[DFT-LDA] Pt6ZnMg in Fm-3m: Debye temperature ΘD from the average sound velocity = 310.8 K
[GGA-PBEsol] Zn2Au2LaMg in C2/m: Debye temperature ΘD from the average sound velocity = 171.1 K
[PET-MAD-S 1.6 (machine-learned potential)] Ca2Au2MgZn3Ga2 in C2: Debye temperature ΘD from the average sound velocity = 199.1 K
[GGA-PBEsol] BiZrHf in Pnma: Debye temperature ΘD from the average sound velocity = 222.5 K
[PET-OMAD-S+D3(BJ) (machine-learned potential)] Sb2Te2SeS in P-1: Debye temperature ΘD from the average sound velocity = 168.2 K
[PET-OMAD-S (machine-learned potential)] Zr6N6Te2S in P-31m: Debye temperature ΘD from the average sound velocity = 448.0 K
[PET-MAD-S 1.6 (machine-learned potential)] Sb6TeSe3 in Pm: Debye temperature ΘD from the average sound velocity = 179.0 K
[r²SCAN] Cs3Rb2CuBiSb in R3m: Debye temperature ΘD from the average sound velocity = 112.8 K
[MACE-MPA-0 (machine-learned potential)] AuNi7PdAgSr2 in P-6m2: Debye temperature ΘD from the average sound velocity = 310.4 K
[MACE-MPA-0 (machine-learned potential)] GaIn4Mg4 in Cm: Debye temperature ΘD from the average sound velocity = 156.4 K
[r²SCAN] Ag2Ga2STe3 in C2: Debye temperature ΘD from the average sound velocity = 195.6 K
[GGA-PBEsol] ZnCdMg2Te4 in R3m: Debye temperature ΘD from the average sound velocity = 180.8 K
[GGA-PBEsol] Nb2Ti2CN3 in C2/m: Debye temperature ΘD from the average sound velocity = 781.2 K
[HSE] V2BiYO8 in I-4m2: Debye temperature ΘD from the average sound velocity = 412.0 K
[SevenNet-0 (machine-learned potential)] Pt2Pd3Yb in Cmmm: Debye temperature ΘD from the average sound velocity = 241.0 K
[MACE-MPA-0 (machine-learned potential)] Sr4Se3Te in Pmmm: Debye temperature ΘD from the average sound velocity = 244.1 K